1. hexagonal Lu2ZnC [P6_3/mmc], at the lattice parameters of Sc2ZnC: HSEsol calculated band gap 0.00 eV